First-principles data

bixbyite indium(III) oxide [Ia-3], C replacing O, q = +2, point group C1 / RPBE at r²SCAN's lattice / average distance between the defect C atom and 2 neighboring O atoms: 1.294 Å
monoclinic HfO2 [P21/c], C on O's site next to Zr on Hf's site, charge +3, at a 3-fold site of O, C1 symmetry / RPBE at r²SCAN's lattice / average distance between the defect C atom and 2 neighboring O atoms: 1.405 Å
alpha-Al2O3 [R-3c], C on O's site next to Mg on Al's site, charge +1, C1 symmetry / PBEsol at r²SCAN's lattice / average distance between the defect C atom and 2 neighboring O atoms: 1.550 Å / minimum Mg-O bond distance at the defect site: 1.870 Å
alpha-quartz SiO2 [P3221], C on Si's site next to interstitial Li, charge -1, C1 symmetry / r2SCAN / average distance between the defect C atom and 2 neighboring O atoms: 1.339 Å / total spin magnetic moment: 0 μ_B